Calculated properties

Within PET-OMat-S (machine-learned potential), Al1 In3 Sb4 (R3m) ((0001) plane strained biaxially by +4.5%, remaining dimensions unchanged) is found to have an energy relative to the unstrained cell of 38.16 meV/atom and a mean in-plane stress, positive in tension of 3.479 GPa.

Mo4STe7 (Pm) (+1.2% shear strain between [100] and [001]) was studied in rev-vdW-DF2, where its energy relative to the unstrained cell equals 0.201 meV/atom and its shear stress equals 0.224 GPa.

Within PET-OMat-S+D3(BJ) (machine-learned potential), Cl4 Ga1 Li1 (C2/m) (under uniaxial strain of -1.5% in the [010] direction) is found to have an energy relative to the unstrained cell of 0.936 meV/atom and a uniaxial stress, positive in tension of -0.980 GPa.

Within PBE, F4 Mg1 Zn1 (Cmmm) (+1.6% [010] uniaxial strain, lateral dimensions fixed) is found to have an energy relative to the unstrained cell of 1.511 meV/atom and a uniaxial stress, positive in tension of 2.689 GPa.

Al1 Ga2 Sb3 (Imm2) (under uniaxial strain of +1% in the [100] direction) was studied in PBE, where its energy relative to the unstrained cell equals 0.654 meV/atom and its uniaxial stress, positive in tension equals 0.727 GPa.

Within MACE-MPA-0 (machine-learned potential), In3GaP4 (Amm2) (+3.38% shear strain between [100] and [010]) is found to have an energy relative to the unstrained cell of 1.804 meV/atom and a shear stress of 0.685 GPa.

Within SevenNet-l3i5 (machine-learned potential), Er1 Nb1 O4 (I-4m2) (under biaxial strain of -1% in the (001) plane) is found to have an energy relative to the unstrained cell of 2.267 meV/atom and a mean in-plane stress, positive in tension of -2.421 GPa.

Within PBEsol, an ultrathin sheet of Te2 W1 (isotropic in-plane strain of +1%) is found to have an energy relative to the unstrained cell of 2.302 meV/atom and a mean in-plane stress, positive in tension of 1.073 N/m.

O4 Si1 Ti1 (Cmmm) (+2% [001] uniaxial strain, lateral dimensions fixed) was studied in MACE-MPA-0 (machine-learned potential), where its energy relative to the unstrained cell equals 6.139 meV/atom and its uniaxial stress, positive in tension equals 10.34 GPa.

Within MACE-MPA-0 (machine-learned potential), Ag2 O6 Si1 Te1 (R3) (under biaxial strain of +3.6% in the (0001) plane) is found to have an energy relative to the unstrained cell of 26.75 meV/atom and a mean in-plane stress, positive in tension of 9.050 GPa.

Al1 Ga1 N1 P1 (Pmm2) (under uniaxial strain of -0.75% in the [100] direction) was studied in PET-OMAD-S (machine-learned potential), where its energy relative to the unstrained cell equals 0.503 meV/atom and its uniaxial stress, positive in tension equals -1.313 GPa.

Within PBEsol, an ultrathin sheet of S1 Se1 Sn1 (isotropic in-plane strain of +1%) is found to have an energy relative to the unstrained cell of 2.009 meV/atom and a mean in-plane stress, positive in tension of 0.821 N/m.